{"compound": "CsCl-type MnPd", "method": "WC", "net magnetic moment [μB/atom]": 2.21}
{"compound": "Na6CdCl8", "space_group": "Fm-3m", "method": "PBEsol+D3(BJ)", "calculated band gap [eV]": 4.35}